Computed values

formula & symmetry & case & method & result \\
\hline
trigonal CoNi$_2$Si$_6$ & P$\bar{3}$m1, no. 164 & copper incorporated on the cobalt sublattice, 1 out of 4 & DFT-PBE & a 3.823 Å; unit-cell edge length c 9.457 Å; ⟨d⟩ from the doped site to its 8 NNs 2.394 Å; volumetric strain based on volume per atom 1.483 % \\
monoclinic PtNi$_3$GeSi$_3$ & Pm, no. 6 & - & DFT-PBEsol & a 5.232 Å; b 3.449 Å; unit-cell edge length c 5.737 Å; conventional unit cell angle β 90.17 deg \\
CuPt-ordered InAs$_{0.5}$Sb$_{0.5}$ & - & tellurium incorporated on the antimony sublattice, 1 out of 7 & DFT-PBEsol & a 4.482 Å; unit-cell edge length c 21.89 Å; ⟨d⟩ from the doped site to its 4 NNs 2.901 Å; volumetric strain based on volume per atom 1.039 % \\
monoclinic Ag$_5$HgSn$_2$ & Pm, no. 6 & - & DFT-r2SCAN & a 5.425 Å; b 4.770 Å; unit-cell edge length c 6.093 Å; conventional unit cell angle β 90.19 deg \\
trigonal CdHg$_2$Te$_3$ & P3m1, no. 156 & bromine incorporated on the tellurium sublattice (next to 4 Hg), 1 out of 12 & DFT-r2SCAN & a 4.685 Å; unit-cell edge length c 11.37 Å; ⟨d⟩ from the doped site to its 4 NNs 3.079 Å; volumetric strain based on volume per atom 1.523 % \\
trigonal ordered Cd$_{0.5}$Zn$_{0.5}$O & P3m1, no. 156 & - & DFT-PBEsol & a 3.370 Å; unit-cell edge length c 5.615 Å; density 6.309 g/cm³; average nearest-neighbor distance ⟨d$_{NN}$⟩ 2.013 Å; mean separation ⟨d⟩ between cadmium and its 4 closest neighbors 2.161 Å \\
CuAl4 & I4/mmm & Fe substituting for Cu, 1 in 5 & DFT-PBE & a 2.824 Å; unit-cell edge length c 19.01 Å; ⟨d⟩ from the doped site to its 12 NNs 2.634 Å; volumetric strain based on volume per atom -1.146 % \\
Mg3P2 & Ia-3 & Ge substituting for P (site 1 of 2), 1 in 16 & DFT (LDA) & a 11.92 Å; ⟨d⟩ from the doped site to its 6 NNs 2.626 Å; volumetric strain based on volume per atom 0.884 % \\